Al2 P1 Sb1(11-20) surface in R3m (slab thickness = 6.2 Å) was studied in DFT-PBEsol, where its calculated band gap equals 0.0 eV.

The V<sub>Cs</sub><sup>0</sup> defect in double perovskite Cs<sub>2</sub>NaYCl<sub>6</sub> (supercell of 30 atoms) was studied in DFT-PBEsol (remark: doubtful), where its net spin moment of the cell equals 0.342 μB and its largest spin moment on one atom equals 0.034 μB.

The La<sub>Y</sub> defect in Ga2 Y1 Zn6 in P4/mmm (substitution level 1/4) was studied in DFT-HSE06 (remark: doubtful), where its substitution energy equals -0.4 eV.

Within MS2, a sheet of I1 N1 Th1 in P4/nmm (2 monolayers) is found to have a calculated smallest direct gap of 2.970 eV.

Within DFT-HSE06, the P<sub>Se</sub> defect (site 1 of 2) in Ba2 S1 Se3 Si1 in P2<sub>1</sub>/m (P doping level: 4.17%) is found to have a lattice constant a of 6.952 Å, a lattice constant b of 7.053 Å, a lattice constant c of 9.130 Å, a mean distance from the doped site to its nearest neighbour of 2.232 Å and a change in volume per atom of -0.525 %.

Within PET-OMat-S (machine-learned potential), the Cu<sub>i</sub><sup>0</sup> defect in S1 Se7 Ta2 W2 in Pm (relative to the pure elements, supercell of 24 atoms) (remark: doubtful: it includes the strain energy of another functional's geometry) is found to have a defect formation energy of 0.4 eV.

Ag1 Sr4(0 0 1) surface in I4/m (slab thickness = 4.0 Å) was studied in rev-vdW-DF2 (remark: doubtful), where its density of states within about 0.2 eV of the Fermi level equals 0.681 states/eV per atom.

The Se<sub>P</sub> defect (site 1 of 2) in P1 Sr1 in P-62m (substitution level 1/18) was studied in DFT-r2SCAN, where its lattice constant a equals 8.076 Å, its lattice constant c equals 6.100 Å, its mean distance from the doped site to its nearest neighbour equals 2.786 Å and its change in volume per atom equals 0.783 %.

Within TM, Hf3Zn3N in Fd-3m is found to have a density of states within about 0.4 eV of the Fermi level of 0.583 states/eV per atom.

The Ga<sub>Ge</sub> defect in spinel GeCu<sub>2</sub>O<sub>4</sub> in I4<sub>1</sub>/amd (substitution level 1/4) was studied in PBE0, where its calculated widest gap near the Fermi level equals 2.933 eV.

The V<sub>W</sub><sup>0</sup> defect (site 3 of 3) in Mo1 Nb1 W6 in P4/mmm (relative to the pure elements, supercell of 32 atoms) was studied in DFT-HSE06 (remark: doubtful: it includes the strain energy of another functional's geometry), where its defect formation energy equals 4.4 eV.

Within PBEsol+D3, the (010) surface of MgZnS2 in Pmc21 (20.3 Å film) is found to have an electron affinity of 3.6 eV.

Within DFT-HSE06, the V<sub>Y</sub><sup>0</sup> defect (site 1 of 2) in Ag1 Pd12 Y3 in P4/mmm (relative to the pure elements, supercell of 32 atoms) (remark: doubtful: it includes the strain energy of another functional's geometry) is found to have a defect formation energy of 5.8 eV.

Within MACE-MPA-0 (machine-learned potential), Au13 Cu2(1 0 0) surface in P-1 (slab thickness = 9.9 Å) is found to have a surface energy of 0.8 J/m².

Within DFT-r2SCAN, F6 Pd1 Rb2(1 1 1) surface in Fm-3m (slab thickness = 9.9 Å) is found to have an electron affinity of 4.5 eV.

N5 Ti4 in I4/m was studied in DFT-HSE06, where its density of states within about 0.2 eV of the Fermi level equals 0.181 states/eV per atom.

The Cd<sub>In</sub> defect (next to 4 As) in As4 Ga4 In3 P3 in R3m (substitution level 1/9) was studied in DFT-HSE06 (remark: doubtful: it includes the strain energy of another functional's geometry), where its substitution energy equals 0.9 eV.

Within r2SCAN+rVV10, the Cr<sub>Fe</sub><sup>0</sup> defect in Cr2 Fe1 Ga1 N1 in P4/mmm (relative to the pure elements, supercell of 30 atoms) (remark: doubtful: the cells may differ in a second way, such as a distortion that only some of them made, so their differences needn't come from the stated change) is found to have a defect formation energy of -0.2 eV.

Within DFT-HSE06, the (010) surface of Pt3SSe3Te2 in Cm (3.9 Å film) is found to have a calculated smallest direct gap of 1.712 eV.

The Be<sub>Al</sub> defect (site 1 of 2) in D022 TaAl<sub>3</sub> (Be doping level: 16.7%) was studied in DFT-HSE06, where its density of states within about 0.4 eV of the Fermi level equals 0.219 states/eV per atom.

Within DFT-PBEsol, Ti3Ru3IrPt2Sn3 in Imm2 is found to have an energy of formation of -0.6 eV per atom.

Ge substituting for Bi (next to 8 Bi and 4 Sr) in SrCaBi6 in P4/mmm (1 in 24) was studied in AM05 (remark: doubtful), where its density of states within about 0.4 eV of the Fermi level equals 0.504 states/eV per atom.

Within DFT-r2SCAN, Ba1 Cr1 O4 Sr1(0 1 0) surface in P2<sub>1</sub>/m (slab thickness = 14.4 Å) is found to have a surface energy of 0.6 J/m².

Within BLYP, the Te<sub>Se</sub> defect in S4 Sc5 Se1 in R-3m (substitution level 1/4) is found to have a density of states within about 0.4 eV of the Fermi level of 0.572 states/eV per atom.